Simulation summary

monoclinic Ga₂Ag₂GeO₆ (space group C2/m, no. 12) / r2SCAN / isochoric specific heat at 298 K 0.399 J/(g K)
InGa3As4 (space group P-43m) / r2SCAN+rVV10 / isochoric specific heat at 298 K 0.299 J/(g K)
trigonal Mg₂BaP₂ (space group P3̄m1, no. 164) / r2SCAN+rVV10 / isochoric specific heat at 298 K 0.457 J/(g K)
orthorhombic ErSeI (space group Pmmn, no. 59) / r2SCAN+rVV10 / isochoric specific heat at 298 K 0.195 J/(g K)
Cu2HgSiS4 (space group Pmn21) / r2SCAN / isochoric specific heat at 298 K 0.366 J/(g K)
kilchoanite (Ca₃Si₂O₇) / r2SCAN / isochoric specific heat at 298 K 0.728 J/(g K)
tetragonal V₄Ag₂CaO₁₂ (space group P4/nbm, no. 125) / r2SCAN / isochoric specific heat at 298 K 0.547 J/(g K)
InGa7As8 (space group F-43m) / r2SCAN / isochoric specific heat at 298 K 0.310 J/(g K)
Cs2PtF6 (space group P-3m1) / r2SCAN / isochoric specific heat at 298 K 0.337 J/(g K)
MgSnSb2 (space group I-42d) / r2SCAN+rVV10 / isochoric specific heat at 298 K 0.245 J/(g K)
monoclinic Zn₂GeSiN₄ (space group P2₁, no. 4) / r2SCAN / isochoric specific heat at 298 K 0.463 J/(g K)
Ba2SeO5 (space group I4mm) / r2SCAN / isochoric specific heat at 298 K 0.362 J/(g K)